Computed values

## gaseous GeF4(PMe3)⁺, doublet, in loosely held pieces, cation of: tetrafluoro(trimethylphosphine)germanium
ωB97X-D3(BJ) results
zero-point energy correction: 3.365 eV

## gaseous Mo(NMe2)4⁻, doublet, anion of: tetrakis(dimethylamido)molybdenum
ωB97X-D3(BJ) results
remark: the ion is at best metastable
zero-point energy correction: 8.810 eV

## gaseous BCl3(AsH3)⁻, doublet, in loosely held pieces, anion of: (arsine)trichloroboron
ωB97X-D3(BJ) results
zero-point energy correction: 0.831 eV
lowest harmonic frequency: 27 cm^-1
highest harmonic vibrational frequency: 2505 cm^-1

## gaseous SnMe(SiH3)⁻, doublet, anion of: methyl(silyl)tin
ωB97X-D3(BJ) results
zero-point energy correction: 1.588 eV

## gaseous Rh(EtCp)(C2H4), name: (ethylcyclopentadienyl)(ethylene)rhodium
ωB97X-D3(BJ) results
zero-point energy correction: 5.315 eV

## gaseous ZrI2, name: zirconium diiodide
ωB97X-D3(BJ) results
zero-point energy correction: 0.030 eV

## gaseous RuH(PF3)⁻, triplet, anion of: hydrido(trifluorophosphine)ruthenium
ωB97X-D3(BJ) results
zero-point energy correction: 0.410 eV
lowest harmonic frequency: 138 cm^-1
highest harmonic vibrational frequency: 1536 cm^-1

## gaseous SnBrI3, name: bromotriiodotin
ωB97X-D3(BJ) results
zero-point energy correction: 0.079 eV
lowest harmonic frequency: 46 cm^-1
highest harmonic vibrational frequency: 286 cm^-1

## gaseous FeF(CO)2, name: dicarbonylfluoroiron
ωB97X-D3(BJ) results
remark: a ground state's spin is unsure
zero-point energy correction: 0.442 eV
lowest harmonic frequency: 40 cm^-1
highest harmonic vibrational frequency: 2208 cm^-1

## gaseous AlF2Br⁺, doublet, cation of: bromodifluoroaluminium
ωB97X-D3(BJ) results
zero-point energy correction: 0.165 eV

## gaseous Al(acac)⁻, doublet, anion of: (acetylacetonato)aluminium
ωB97X-D3(BJ) results
zero-point energy correction: 3.013 eV

## gaseous AgCp, name: (cyclopentadienyl)silver
ωB97X-D3(BJ) results
zero-point energy correction: 2.234 eV